DFT results

HSE06+D3(BJ) run on TiMoS4 (space group R3m), fixed ZrMoS4 cell finished: density of states N(E) averaged over approximately EF ± 0.2 eV = 0.214 states/eV per atom
DFT (PBEsol) run on Nb2Tl (space group I4/mmm) finished: density of states N(E) averaged over approximately EF ± 0.2 eV = 0.830 states/eV per atom, mean magnitude of the group velocity on the Fermi surface = 3.396 10⁵ m/s
AM05 run on TaC (space group Cmcm), fixed TaB cell finished: density of states N(E) averaged over approximately EF ± 0.2 eV = 0.492 states/eV per atom, mean magnitude of the group velocity on the Fermi surface = 6.335 10⁵ m/s
DFT-LDA run on NiAs-type NbS, under biaxial strain of -1.5% in the (10-10) plane finished: density of states N(E) averaged over approximately EF ± 0.2 eV = 0.608 states/eV per atom, mean magnitude of the group velocity on the Fermi surface = 5.427 10⁵ m/s, energy relative to the unstrained structure = 6.534 meV/atom, half-trace of the in-plane stress tensor (compression negative) = -4.829 GPa